Q: What does r²SCAN give for alpha-PbO2-type F2Mg?
A: The electron effective mass along the c axis is 0.53 m_e, the electron m* (∥ b) is 0.54 m_e and the electron effective mass along a is 0.55 m_e.